We ran SCAN+rVV10 on a neutral magnesium antisite on the platinum site in Mg$_2$Pt$_6$B in Fm-3m (36-atom host supercell, chemical potentials taken from the elemental phases) (remark: doubtful: it includes the strain energy of another functional's geometry) and found that its defect formation enthalpy ΔH$_f$ is -1.20 eV.
When a neutral germanium-site vacancy (site 2 of 2) in SnGe$_2$Si$_5$ in Pmm2 (32-atom host supercell, chemical potentials taken from the elemental phases) is calculated with PET-OMat-S (machine-learned potential), the defect formation enthalpy ΔH$_f$ is 2.72 eV.
When a neutral In vacancy in AuIn2Sn2Sb in R-3m (24-atom cell, from the pure elements) is calculated with DFT (PBEsol) (remark: doubtful), the defect formation enthalpy ΔH$_f$ is 0.58 eV.
When a neutral silver antisite on the aluminum site (next to 2 Ag and 10 Cu) in Ag$_2$Cu$_7$Al$_3$ in Imm2 (36-atom host supercell, chemical potentials taken from the elemental phases) is calculated with r²SCAN+D4 (remark: doubtful: it includes the strain energy of another functional's geometry), the defect formation enthalpy ΔH$_f$ is 1.06 eV.
We ran DFT (PBEsol) on a neutral Y vacancy in YSc4AlN6 in P3m1 (48-atom cell, from the pure elements) (remark: doubtful) and found that its defect formation enthalpy ΔH$_f$ is 8.11 eV.
When a neutral Te-on-Zn antisite (site 2 of 7) in Zn7S6Te in R3m (42-atom cell, from the pure elements) is calculated with DFT (PBEsol), the defect formation enthalpy ΔH$_f$ is 3.67 eV.
When neutral interstitial selenium in Cu$_6$MnWSe$_8$ in P-4m2 (32-atom host supercell, chemical potentials taken from the elemental phases) is calculated with DFT (r2SCAN), the defect formation enthalpy ΔH$_f$ is 1.30 eV.
We ran PET-OMat-S (machine-learned potential) on neutral carbon in an interstitial position in Ca$_3$Cu$_4$ in R-3 (Cu-rich limit, 28-atom supercell) and found that its defect formation enthalpy ΔH$_f$ is 1.20 eV.
When a neutral zinc-site vacancy (site 1 of 3) in CaZn$_3$F$_8$ in Cm (36-atom host supercell, chemical potentials taken from the elemental phases) is calculated with r²SCAN+D3(BJ)-ATM, the defect formation enthalpy ΔH$_f$ is 8.65 eV.
When a neutral In-on-Al antisite (site 1 of 2) in InAlSb2 in R3m (32-atom cell, from the pure elements) is calculated with DFT (r2SCAN), the defect formation enthalpy ΔH$_f$ is 0.01 eV.
We ran r²SCAN+SOC on a neutral platinum-site vacancy (site 1 of 4) in Hf$_2$Pt$_9$Ga in P4/mmm (24-atom host supercell, chemical potentials taken from the elemental phases) and found that its defect formation enthalpy ΔH$_f$ is 1.33 eV.
We ran PET-MAD-S 1.6 (machine-learned potential) on a neutral silver-site vacancy in Au$_5$AgSb in P4/mmm (28-atom host supercell, chemical potentials taken from the elemental phases) and found that its defect formation enthalpy ΔH$_f$ is 0.57 eV.